First-principles data

rupture of the silicon–oxygen bond of the low-k organosilicate model compound Si(CH3)F2-OSiH3 by the F⁻ anion in an aqueous medium (3 further explicit waters, etchant at 1 mol/L, associative path) was studied in ωB97M-V/C-PCM//B3LYP-D4 (remark: this method missed its lab check), where its G_rel of the reactant complex (RC) at 25 °C, with the infinitely separated reactants set to zero equals 33.8 kJ/mol, its relative Gibbs energy of TS1 (Si-F formation, 25 °C, separated reactants taken as zero) equals 34.9 kJ/mol, its Gibbs free energy change for forming the intermediate adduct from the separated reactants at 25 °C equals 10.0 kJ/mol and its G_rel of the product complex (25 °C, reference: infinitely separated reactants) equals 17.2 kJ/mol. Within RPBE, GaP (gallium phosphide) [F-43m] (in shear on (111) along [1-10], other stresses relaxed) (remark: the same calculation in r2SCAN missed its lab check) is found to have an ideal shear strength (first maximum of the true stress) of 8.13 GPa. Within HSE, the La_Zr–Ta_Zr center in monoclinic zirconium dioxide (charge -1, spin 1/2, about C1 symmetry, nucleus: O with 1 Ta at 2.04 Å and 2 Zr at 2.10 to 2.15 Å, 2.04 Å from the atom with the most spin) is found to have a smallest-magnitude principal value of the ¹⁷O hyperfine tensor of -1.94 MHz, a ¹⁷O HFC principal value A_ii (second largest in magnitude) of 5.77 MHz, a ¹⁷O HFC principal value A_ii (greatest in magnitude) of 7.81 MHz and a core-polarization contribution to the ¹⁷O isotropic hyperfine coupling constant of 0.34 MHz. La/V co-substituted Pca2₁ ZrO2 (La on 3.12% of cation sites, V on 3.12% of cation sites) (stress-free, one quasi-random Zr30LaVO64 cell, uniform polarization reversal with the polar and spacer layers swapping roles) was studied in r²SCAN (remark: the same calculation in r2SCAN+rVV10 missed its lab check; real films switch at far lower fields), where its E_c (intrinsic, max. path slope, forward) equals 6.3 MV/cm and its intrinsic switching field from the maximum slope of the energy path, backward equals 7.1 MV/cm. The O_N–V_B center in BN (boron nitride) [F-43m] (charge -1, spin 1/2, about Cs symmetry, nucleus: O with 3 B at 1.52 Å, part of the defect, 2.82 Å from the atom with the most spin) was studied in HSE, where its smallest-magnitude principal value of the ¹⁷O hyperfine tensor equals 2.16 MHz, its ¹⁷O HFC principal value A_ii (second largest in magnitude) equals 3.59 MHz, its ¹⁷O HFC principal value A_ii (greatest in magnitude) equals 3.80 MHz and its core-polarization contribution to the ¹⁷O isotropic hyperfine coupling constant equals 0.20 MHz. Within HSE, a Si atom (bonded to 3 O at 1.60 to 1.63 Å and 1 N at 1.74 Å; bonded to the added N; 3.3 Å into the amorphous SiO2 from the interface) at an O vacancy with added N (charge +1; 1.6 Å into the amorphous SiO2 from the interface) in a stack of a-SiO2/a-InGaZnO4 stack (model 2) (remark: one small model of the interface) is found to have a ground-state IAO charge of Si of 1.76 e. Within r²SCAN molecular dynamics, the recoil ejection of GeH from the surface of hydrogen-terminated Si0.5Ge0.5 (100) in the 2×1 reconstruction with singly capped dimer atoms (kick along the outward normal to the group GeH as a whole, which has 2 Ge-Ge and 1 Ge-Si bonds to the surface and whose Ge lies 1.45 Å below the highest atom, 1.22 nm² cell at 0 K) (remark: not checked against measurements) is found to have an estimated outward kinetic energy of the ejected GeH after a recoil of 8.735 eV of 0.20 eV. the gas-phase ligand exchange ReF6 + AlH3 → ReHF5 + AlH2F was studied in PW6B95-D3(BJ)//ωB97X-D3(BJ) (remark: not checked against measurements; strong spin-orbit coupling is left out), where its Δ_rH(298 K) equals -102.0 kJ/mol. A N_i center in Ni2Al3 [P-3m1] (under 1 bar each of NH3 and H2, if no compound forms) was studied in r²SCAN+rVV10 on rescaled r²SCAN geometries (remark: not checked against measurements; the lowest interstitial has a host atom off its site, which may take a high barrier to reach; in the undisturbed crystal it would dissolve less, bind to vacancies more strongly and perhaps move faster), where its log10 of the equilibrium concentration of dissolved N in atoms per host atom at 100 °C equals -14.4, its log10 of the equilibrium concentration of dissolved N in atoms per host atom at 400 °C equals -7.1 and its log10 of the equilibrium concentration of dissolved N in atoms per host atom at 800 °C equals -3.5. CH3CH2OH(ads) → CH3CH2O(ads) + H(ads) on Ir(111) with 1.9 nm⁻² of preadsorbed hexafluoroacetylacetonate (1.61 nm² cell, hfac: hexafluoroacetylacetonate) was studied in harmonic transition-state theory on rev-vdW-DF2 (remark: this method missed its lab check on clean surfaces' barriers; any barrier to entering the layer is left out), where its log10 γ (reaction probability per gas-phase collision with the surface, no blocking by the layer, 300 °C) equals -2.6. Within PBEsol on r²SCAN geometries, an extra Nb atom in amorphous Ru46W28N26 (relaxed from the largest voids, mean over sites) (remark: the same calculation in r2SCAN missed its lab check; a learned potential made the glass; the glass settled further at some sites; single hops understate the barrier to diffusion) is found to have a lowest single-hop migration barrier of 1.19 eV. gaseous RuH(iPr-amd)(CO)2⁺ (doublet, cation of: dicarbonyl(N,N'-diisopropylacetamidinato)hydridoruthenium) was studied in ωB97X-D3(BJ), where its Hirshfeld spin population on the N,N'-diisopropylacetamidinato ligand equals 0.86 and its Hirshfeld spin population on each CO ligand equals 0.01. The reaction SiHCl3(g) → SiHCl2* + Cl* (dissociative adsorption) at two top atoms that face each other across a trough (bare Si and bare Si) on H-covered Si(110) surface, apart from the reacting sites (1.25 nm² cell) was studied in transition-state theory on r²SCAN+rVV10 (remark: this method missed its lab check on barriers), where its log₁₀ of the first-order rate constant for reaction from the adsorbed state, in s⁻¹, at 800 °C equals 10.3. Within rev-vdW-DF2, the reaction Al(Me-amd)Cl2* → Al(Me-amd)Cl* + Cl* on Al-terminated NiAl(100) (Me-amd: N,N'-dimethylacetamidinate) (remark: this method puts whole depositions too far uphill) is found to have a surface reaction energy ΔE, each adsorbate in its own cell of -0.08 eV. Within PBEsol at r²SCAN's lattice, the Be_Ga–S_N center in GaN (gallium nitride) (charge 0, Cs symmetry) is found to have an average distance between the defect Be atom and 3 neighboring N atoms of 1.758 Å. Within rev-vdW-DF2 on r²SCAN+rVV10 geometries, the reaction La-O + HCl → La-Cl + H-O of one molecule with one La-O bond in La2Hf2O7 in non-crystalline form (lowest found in a search over such bonds) (remark: the same calculation in r2SCAN+rVV10 missed its lab check on reaction energies; a learned potential made the glass; the search is unsure in glasses with a metal; the attacked bond doesn't fully break; the energy may include a settling of the glass) is found to have an overall reaction energy from the free gas molecule and guest-free glass to the product (negative if downhill) of -2.03 eV. Within r²SCAN, an O atom (bonded to 1 In and 2 Ga; 3.74 Å from the defect) at interstitial H (charge +1; as a hydroxyl; nearest metals Ga at 2.4 Å, Ga at 2.5 Å, In at 2.6 Å, In at 2.6 Å and In at 2.7 Å) in amorphous In-Ga mixed oxide with a molar In-to-Ga ratio of 1:1 (remark: not checked against measurements; a learned potential made the glass; without the cell's charged background, about 0.2 eV higher per unit of positive charge; with the core hole its sign may differ) is found to have an initial-state O 1s core-level binding energy shift relative to the O average in the defect-free film of 0.63 eV and an O 1s binding energy shift in the initial-state approximation, relative to the same atom without the defect of 0.55 eV. Within HSE06 on r²SCAN geometries, an O atom (neighbours Ga at 1.87 Å (which has 4 O), Zn at 2.00 Å (4 O), In at 2.04 Å (4 O); 2.48 Å from the defect) at an O vacancy (charge +2; the missing O was bonded to 1 In, 1 Ga and 1 Zn; nearest metals In at 2.2 Å, Ga at 2.3 Å, Zn at 2.4 Å, Zn at 3.2 Å and Zn at 3.3 Å) in amorphous In-Ga-Zn oxide (In:Ga:Zn = 1:1:2) (remark: such values missed their lab check; a learned potential made the glass) is found to have a NQCC C_Q for ¹⁷O of 6.08 MHz and an EFG asymmetry parameter η of 0.71. Within optB88-vdW//rev-vdW-DF2, the dissociation of adsorbed Mo(NH3)(CO)5 into adsorbed Mo(NH2)(CO)5 and H on Mo/N-terminated β-Mo2N(001) (remark: this method puts whole depositions too far uphill) is found to have a surface reaction energy ΔE, each adsorbate in its own cell of 0.18 eV. Rhenium diffusing by the vacancy mechanism in IrAl [Pm-3m] (on Ir's site, paired with a vacancy of Ir) was studied in optB86b-vdW on r²SCAN geometries (remark: not checked against measurements; an upper bound; activation energies built on it missed their lab check), where its barrier to long-range 3D migration equals 5.46 eV and its E_saddle,max (solute hops) − E_min (solute–vacancy pair) equals 5.10 eV. Within r²SCAN with a full core hole, an O atom (neighbours Ga at 1.85 Å (which has 4 O), Ga at 1.89 Å (5 O), Ga at 2.06 Å (6 O)) in amorphous Ga-Zn mixed oxide with a molar Ga-to-Zn ratio of 5:1 (defect-free, quenched sample 6, 1 eV broadening, energy scale calibrated to ZnO's measured peak) (remark: not checked against measurements; a learned potential made the glass) is found to have an O K-edge absorption intensity at the top of peak 1 of 4 (as a cross section) of 1.16 Mb, an absolute height of the 2nd of 4 peaks in the oxygen K-edge absorption spectrum of 0.91 Mb, a photoabsorption cross-section σ at the 3rd of 4 O K-edge peaks of 0.57 Mb and a cross section at the 4th of 4 maxima in the O K-edge XANES of 0.55 Mb. the intermediate in the aqueous cleavage of the Si-O bond of Si(OH)3-OSi(NH2)3 (a cluster model of silicon oxynitride) by acid hydrolysis with H3O⁺ (3 further explicit waters, etchant at 1 mol/L, associative path; at this point: adduct) was studied in B3LYP-D4/C-PCM, where its Si-O bond distance (bond to the leaving group) equals 1.764 Å. Within LAK on r²SCAN geometries, a Zn atom (bonded to 4 O; 2.74 Å from the defect) at interstitial H (charge +1; as a hydroxyl; nearest metals Zn at 2.4 Å, Zn at 2.4 Å, Zn at 2.5 Å, In at 2.7 Å and Zn at 2.7 Å) in amorphous In-Zn oxide (In:Zn = 1:5) (remark: such values missed their lab check; a learned potential made the glass) is found to have a ⁶⁷Zn C_Q of 13.0 MHz. The F_O–Sc_Hf center in ordered Hf0.5Zr0.5O2 [Pc] (polar orthorhombic phase, Hf and Zr in alternate (001) planes, charge +1, spin 1/2, on the O site with 2 Hf and 1 Zr at a mean 2.11 Å, about C1 symmetry, nucleus: Sc with 6 O at 2.07 to 2.25 Å and 1 F at 2.15 Å, part of the defect, 2.25 Å from the atom with the most spin) was studied in PBEsol on HSE06 geometries (remark: transition-metal guests' couplings missed their lab check; a lower, rearranged state exists), where its ⁴⁵Sc isotropic hfc constant equals -6.23 MHz and its anisotropic hyperfine constant b of ⁴⁵Sc (A∥ = a + 2b) equals 0.92 MHz. An In atom (with a share of the trapped electrons; neighbours O at 2.17, 2.20, 2.22, 2.24 and 2.32 Å; nearest metal In at 2.78 Å; 3.2 Å from the defect) at interstitial H (charge -1; as a hydroxyl; nearest metals In at 2.4 Å, Ga at 2.5 Å, In at 2.8 Å, In at 2.8 Å and In at 3.2 Å) in amorphous mixed oxide of indium, gallium and zinc in the atomic proportions 2:1:1 was studied in r²SCAN (remark: such values missed their lab check, which had only other elements; a learned potential made the glass; it may ionize in a larger cell; metals trap two of the electrons, and in HSE06 such forms are almost never as stable as charge +1; includes a lasting rearrangement of the glass; the sign means little, as η is near 1), where its indium-115 quadrupolar coupling C_Q equals 175 MHz and its EFG asymmetry parameter η equals 0.86. Within HSE, the C_O–V_O center in theta-aluminum oxide [C2/m] (in the lowest form on its migration path) (remark: depends on the cell's size; not checked against measurements) is found to have an algebraically smallest eigenvalue of P_ij, the elastic dipole tensor, in the 0 charge state (positive if the crystal expands) of -29.2 eV, an intermediate eigenvalue of the elastic dipole tensor in charge state 0 (positive for lattice expansion) of 8.6 eV and a highest principal component of the elastic dipole tensor, P_max (charge state 0, positive for expansion of the host) of 20.4 eV. The reaction PH3(g) + Cl* → PH2* + HCl(g) (exchange with a surface group; the two bonds swap partners) at a surface Ge atom on Cl/Ge(110) (1.36 nm² cell) was studied in transition-state theory on rev-vdW-DF2//r²SCAN+rVV10 (remark: not checked against measurements; includes the strain of a crowded layer), where its log10 of the rate in s⁻¹ per unoccupied site for gas-phase reactant at 1 Torr crossing the barrier at 300 °C equals -14.1, its log10 of the rate in s⁻¹ per unoccupied site for gas-phase reactant at 1 Torr crossing the barrier at 400 °C equals -11.8, its log10 of the rate in s⁻¹ per unoccupied site for gas-phase reactant at 1 Torr crossing the barrier at 500 °C equals -10.0, its log₁₀ of the first-order rate constant for reaction from the adsorbed state, in s⁻¹, at 300 °C equals -7.9, its log₁₀ of the first-order rate constant for reaction from the adsorbed state, in s⁻¹, at 400 °C equals -5.3 and its log₁₀ of the first-order rate constant for reaction from the adsorbed state, in s⁻¹, at 500 °C equals -3.4. The etch step (*O)SiCl3 + HF(g) → *OH + SiCl3F(g) (HF breaking the last Si-O back bond; once the site has reacted with 2 HCl) on α-cristobalite SiO2(101) with 4.9 single silanols per nm² (1.63 nm² cell) was studied in r²SCAN+rVV10, where its newly formed O–H bond distance in the product state equals 0.98 Å. Within rev-vdW-DF2, an ordered monolayer of the carboxylic acid C3H6O2 (R-COOH → RCOO* + ½ H2, R = ethyl) on clean Ag(111) (3.97 molecules per nm², 2 per cell) (remark: this kind of calculation missed its lab check; such changes were mostly too negative) is found to have a Φ_coated − Φ_uncoated of -0.48 eV. An O atom (bonded to 1 In, 2 Ga and 1 Zn at 1.98 to 2.14 Å) in amorphous mixed oxide of indium, gallium and zinc in the atomic proportions 1:3:2 (defect-free, quenched sample 6) was studied in r²SCAN (remark: such values missed their lab check; a learned potential made the glass), where its NQCC C_Q for ¹⁷O equals -1.16 MHz and its EFG asymmetry parameter η equals 0.77. A K_Ge center in tetragonal germania was studied in r²SCAN (remark: this charge state isn't settled), where its potassium Bader net charge at a total defect charge of +2 equals 0.81 e and its potassium Bader net charge at a total defect charge of -3 equals 0.77 e. Within rev-vdW-DF2, the decomposition of surface-bound HCOOH to surface-bound COOH and H on Mo(321) with 7.2 coadsorbed Cl atoms per nm² (1.11 nm² cell) (remark: the barrier may be too high, as the path starts above the reactants' lowest state) is found to have a length of the breaking C-H bond in the transition state of 1.29 Å, a magnitude of the imaginary frequency at the transition state in the rigid-slab approximation of 80 cm^-1, a transition-state net Bader charge of the adsorbate of -0.71 e and a ΔZPE‡ (forward) of -0.07 eV.